Simulation summary

[MACE-MPA-0 (machine-learned potential)] Rb2LiCrI6 in P-3m1 (remark: without LO-TO splitting): ω_max(Γ) = 293 1/cm
[EAM (force field)] PdAgCo4 in P4/mmm (remark: without LO-TO splitting): ω_max(Γ) = 273 1/cm
[PET-OMat-S (machine-learned potential)] Sn4Pt3Ni5Zr4 in P-43m (remark: without LO-TO splitting): ω_max(Γ) = 202 1/cm
[MACE-MPA-0 (machine-learned potential)] Ir3Co13 in Cmm2 (remark: without LO-TO splitting): ω_max(Γ) = 243 1/cm
[r²SCAN] antifluorite magnesium germanide (remark: without LO-TO splitting): ω_max(Γ) = 264 1/cm
[PET-OMAD-S (machine-learned potential)] Ga5InBAs7 in R3m (remark: without LO-TO splitting): ω_max(Γ) = 611 1/cm
[PET-OMat-S (machine-learned potential)] Ta5W4Co in P4/mmm (remark: without LO-TO splitting): ω_max(Γ) = 206 1/cm
[SevenNet-0 (machine-learned potential)] Co10WNb in P312 (remark: without LO-TO splitting): ω_max(Γ) = 261 1/cm